Calculated properties

Within OFR2, orthorhombic BiSc4TeS2 (space group Pmmm, #47) (remark: doubtful: it includes the strain energy of another functional's geometry) is found to have an energy of mixing from Sc4BiS3 and Sc4BiTe3 in the Pmmm structure of 116.1 meV/atom.